Calculated properties

According to HSE, the hydrogen interstitial adjacent to germanium replacing aluminum in corundum (Al2O3) (charge +1, spin 1/2, about C1 symmetry, nucleus: H with 1 O at 0.99 Å, part of the defect, 3.37 Å from the atom with the most spin) (remark: this charge is never the stable one) has an isotropic ¹H HFCC a_iso of 39.0 MHz, a ¹H anisotropic hyperfine constant b (A∥ = a + 2b) of 2.45 MHz, a net spin within the atom's Voronoi cell of 0.013 electrons and an atomic s spin population ρs (PAW sphere) of 0.009 electrons. According to LAK on r²SCAN geometries, an O atom (neighbours Ga at 1.82 Å (which has 3 O), Ga at 1.88 Å (3 O), Zn at 2.01 Å (4 O); 2.4 Å from the defect) at an O vacancy holding one H (charge 0; as H on metal; the missing O was bonded to 1 In and 2 Ga; nearest metals Ga at 1.6 Å, In at 2.1 Å, Ga at 2.4 Å, In at 3.5 Å and Zn at 3.5 Å) in low-density amorphous InGaZnO4 (5.53 g/cm³) (remark: a learned potential made the glass; this form is never the stable one in HSE06) has a s contribution to the local spin moment in the PAW sphere of 0.005 electrons and a p spin population ρp inside the atom's PAW sphere of 0.058 electrons.